First-principles data

Task: estimate the r2SCAN result for the Ca-La-Zn compound CaLa2Zn2 in Cmcm, #63.
Answer: width of hyperbolic range 0.00 eV and mean interband ε2 from 800 to 2500 nm 47

Task: estimate the r2SCAN result for the rubidium potassium magnesium hydride RbKMgH4 in Cmcm, #63.
Answer: volume 16.5 Å³ per atom